monoclinic Ga3Cu2Ca2 in C2/m by r²SCAN → bare conduction-electron plasma energy E_p 4.64 eV, smallest principal value of unscreened ħω_p 3.93 eV, lowest bulk plasmon energy 12.83 eV, localised surface plasmon Q factor (−ε_1/ε_2) for 633 nm light 0.30, α_s (opaque sample) 38 %, luminous transmittance of a 10 nm thick film 24 %
tetragonal IrLaAsO in P4/nmm by r²SCAN → bare conduction-electron plasma energy E_p 3.22 eV, smallest principal value of unscreened ħω_p 0.70 eV, lowest bulk plasmon energy 4.18 eV, interband threshold energy E_ib 0.53 eV, photon-energy span of the clear window above the plasmon 0.00 eV, α_s (opaque sample) 64 %